Computed values

A surface Hf atom (bonded to 4 O and 2 F, and to N of the adsorbate; 1.0 Å below the adsorbate-free surface's top heavy atom) beside intact adsorbed N2H4 on fluorinated m-HfO2(001) with 7.6 bridging F/nm² (coverage 0.95 per nm²) was studied in PBEsol ΔSCF on r2SCAN+rVV10 geometries (remark: its lab check passed, but had no case like this; one of several forms of this termination; the surface is metastable, as it has a lower form; its calibration, in a metal, may not carry over; less sure for a transition metal in a compound), where its BE(Hf 4f7/2) relative to E_vac of the surface prior to adsorption (single-line experimental calibration) equals 22.27 eV.